(2×1)-reconstructed Ge(100) carrying one H on every dimer atom, etch step (*Ge)2(*GeH)GeF + F(g) → (*Ge)2GeF2 + *GeH• (F• breaking the Ge-Ge dimer bond), lateral cell area of 1.28 nm² by r2SCAN+rVV10 (remark: its electronic state is in doubt) → Ge-F distance at the transition state (a bond that the reaction forms) 1.77 Å, Ge-Ge distance at the transition state (a bond that the reaction breaks) 2.73 Å, lower bound on the transition state's imaginary frequency 44 cm-1